Computed values

Formula & Symmetry & Functional & Mean electron effective mass [m_e] \\
\hline
MnNaSb & Cmcm & r²SCAN+rVV10 & 1.07 \\
Sn2CdCaO6 & R3 & DFT-r2SCAN & 0.29 \\
WCdBa2O6 & R3 & DFT-r2SCAN & 1.28 \\
CdCN2 & I-4m2 & DFT-r2SCAN & 0.71 \\
K2PdCl4 & P4/mmm & DFT-r2SCAN & 1.26 \\
PbRa2O4 & I4/mmm & DFT-r2SCAN & 0.40 \\
Ag3CuBr4 & Pm-3m & r²SCAN+rVV10 & 0.24 \\
In2Tl2SeS3 & P-3m1 & r²SCAN+rVV10 & 0.35 \\